the reaction Mo((CH3)3CN)2(N(CH3)2)2* → Mo(CH3C(CH2)(CH3)N)((CH3)3CN)(N(CH3)2)2* + H* on Mo(110) precovered with 9.1 NH per nm² (supercell area of 1.75 nm²) was studied in r2SCAN+rVV10//rev-vdW-DF2 (remark: the same calculation in rev-vdW-DF2 missed its lab check on clean surfaces' barriers; the layer rearranges into a higher form than its reference, and a lower one may exist; getting through the layer probably has a higher barrier), where its transition-state energy relative to the gas-phase reactant equals -1.24 eV.

the reaction O2* → 2 O* on Ru(10-15) precovered with 5.9 C2H5 per nm² (1.35 nm² cell) was studied in r2SCAN+rVV10//rev-vdW-DF2 (remark: the same calculation in rev-vdW-DF2 missed its lab check on clean surfaces' barriers; the layer has a lower arrangement that the search missed; the layer rearranges into a higher form than its reference, and a lower one may exist; the search may have missed a lower arrangement of the layer; any barrier to entering the layer is left out), where its transition-state energy relative to the gas-phase reactant equals -1.98 eV.